{"formula": "Cl occupying the oxygen site in amorphous 3:1:1 In-Ga-Zn oxide", "case": "3-fold O site, pre-defect bonds to In of 2.06/2.06/2.17 Å", "xc": "HSE06", "remark": "a learned potential made the glass; not checked against measurements; one site in one model; one of its charges may have a lower form; includes a lasting rearrangement of the glass", "(+/-) level's depth below the conduction band minimum [eV]": -0.69}
{"formula": "polar orthorhombic (Pca21) Hf0.5Zr0.5O2 with Ga on 6.25% of the cation sites and P on 6.25% of the cation sites", "case": "zero stress, one Hf14Zr14Ga2P2O64 special quasirandom structure (SQS)", "xc": "r2SCAN+rVV10", "remark": "not checked against measurements", "bulk modulus (Voigt–Reuss–Hill average) [GPa]": 188, "Hill average of the shear modulus, μH [GPa]": 86}